Within DFT-PBE, monoclinic Al2Ga4N3PSb2 [Pm] (remark: doubtful: it includes the strain energy of another functional's geometry) is found to have a formation energy from the elements of -0.2 eV atom⁻¹.
Al3As2Sb [P3m1] was studied in PBE+D3(BJ), where its formation energy from the elements equals -0.3 eV atom⁻¹.
As measured, Li4SiO4 (P21/m) has a formation enthalpy of -2.662 eV/atom (298 K). Within DFT-PBE, triclinic tetralithium silicate [P-1] (remark: doubtful: it includes the strain energy of another functional's geometry) is found to have a formation energy from the elements of -2.3 eV atom⁻¹.
Within PET-OMat-S (machine-learned potential), monoclinic Cd8CsY [C2/m] is found to have a formation energy from the elements of -0.1 eV atom⁻¹.
Within revTPSS, cubic GaInO3 [Pm-3m] is found to have a formation energy from the elements of -1.2 eV atom⁻¹.
Within DFT-PBE, tetragonal AsGa2Sb [P-4m2] is found to have a formation energy from the elements of -0.2 eV atom⁻¹.
Within WC, monoclinic As4Ba3Cu2 [C2/m] (remark: doubtful: it includes the strain energy of another functional's geometry) is found to have a formation energy from the elements of -0.7 eV atom⁻¹.
Within DFT-PBE, rhombohedral AlLa5O9 [R3] is found to have a formation energy from the elements of -3.3 eV atom⁻¹.
Within SevenNet-0 (machine-learned potential), Ba2PTaO6 [P4/mmm] (remark: doubtful: it relaxed to a cell whose proportions differ from the given one's by over 8%) is found to have a formation energy from the elements of -2.4 eV atom⁻¹.
Within PET-MAD-S 1.6 (machine-learned potential), monoclinic Ge5N8Si [Pm] is found to have a formation energy from the elements of -0.4 eV atom⁻¹.
Within DFT (LDA), orthorhombic H4Zr [Cmcm] is found to have a formation energy from the elements of -0.4 eV atom⁻¹.
monoclinic BiInN8Sc6 [C2/m] was studied in DFT-PBEsol, where its formation energy from the elements equals -1.4 eV atom⁻¹.
orthorhombic CrNa2O2 [Immm] was studied in DFT-PBE, where its formation energy from the elements equals -1.4 eV atom⁻¹.
Within PBE+U, orthorhombic O4PtRb3V [Cmcm] is found to have a formation energy from the elements of -1.6 eV atom⁻¹.
monoclinic Bi3Ge [Cm] was studied in PET-OMat-S (machine-learned potential), where its formation energy from the elements equals 0.1 eV atom⁻¹.
rhombohedral Co2IrNi [R-3m] was studied in DFT-PBE (remark: not the ground state), where its formation energy from the elements equals 0.1 eV atom⁻¹.
Within MS2, trigonal Co2NiSi6 [P-3m1] (remark: doubtful: it includes the strain energy of another functional's geometry) is found to have a formation energy from the elements of -0.3 eV atom⁻¹.
orthorhombic O5SnW [Pmn21] was studied in DFT-PBE (remark: doubtful: it includes the strain energy of another functional's geometry), where its formation energy from the elements equals -1.7 eV atom⁻¹.
hexagonal Se4SnW [P-6m2] was studied in vdW-DF-cx, where its formation energy from the elements equals -0.2 eV atom⁻¹.
Within DFT-r2SCAN, HfTi2O6 [C2] (remark: doubtful: it includes the strain energy of another functional's geometry) is found to have a formation energy from the elements of -3.3 eV atom⁻¹.
orthorhombic AlB2N3 [Amm2] was studied in DFT (LDA) (remark: doubtful: it includes the strain energy of another functional's geometry), where its formation energy from the elements equals -1.2 eV atom⁻¹.
Within PET-MAD-S 1.6 (machine-learned potential), rhombohedral C2Ge2Hf5Sn [R3m] is found to have a formation energy from the elements of -0.1 eV atom⁻¹.
trigonal Pt4Se5Te3 [P3m1] was studied in DFT-r2SCAN (remark: doubtful: it includes the strain energy of another functional's geometry), where its formation energy from the elements equals -0.4 eV atom⁻¹.
Within r²SCAN+D3(BJ), tetragonal AgLuSSe [I41md] (remark: doubtful: it includes the strain energy of another functional's geometry) is found to have a formation energy from the elements of -1.4 eV atom⁻¹.
Mg2PBr [P3m1] was studied in PBE+D3+SOC, where its formation energy from the elements equals -1.1 eV atom⁻¹.
Within MACE-MPA-0 (machine-learned potential), rhombohedral GeIr3RuSi3 [R3] is found to have a formation energy from the elements of -0.5 eV atom⁻¹.
monoclinic AsGaP2Sb2 [Cm] was studied in PBE+D3(BJ) (remark: doubtful: it includes the strain energy of another functional's geometry), where its formation energy from the elements equals 0.1 eV atom⁻¹.
Si3GeN4SeO [P1] (P1 order with 38% unlike pairs) was studied in MACE-MPA-0 (machine-learned potential), where its formation energy from the elements equals -1.0 eV atom⁻¹.
Within DFT-PBE, rhombohedral HfO6Pb2Sn [R3m] is found to have a formation energy from the elements of -2.0 eV atom⁻¹.
Within DFT-r2SCAN, rhombohedral BInSb2 [R3m] is found to have a formation energy from the elements of 0.4 eV atom⁻¹.
Within MACE-MPA-0 (machine-learned potential), trigonal HfN3TaTi [P-3m1] (P-3m1 order with 0% unlike pairs) is found to have a formation energy from the elements of -1.5 eV atom⁻¹.
Within vdW-DF-C09, trigonal Ga2In4PSb5 [P3m1] is found to have a formation energy from the elements of -0.1 eV atom⁻¹.